DFT results

Compound & System & Theory & Remark & lg r at 25 °C (reaction frequency r per bond in s⁻¹, gas uptake equilibrated at 1 bar) \\
\hline
a-TiO$_{2}$ & reaction Ti-O + CH3OH → Ti-OCH3 + H-O of one molecule with one Ti-O bond, single typical site: bond length 1.95 Å, Ti under attack with 6 O neighbors, departing O with 3 Ti neighbors and angles to the bond of 107° and 135° & transition-state theory on r2SCAN+rVV10 & not checked against measurements; a learned potential made the glass; other bonds change too; may be several orders of magnitude too high; the search is unsure in glasses with a metal; rough, as the saddle's unstable mode wasn't resolved; the attacked bond doesn't fully break; a higher saddle may lie on the way; no tunnelling or back reaction & -62.2 \\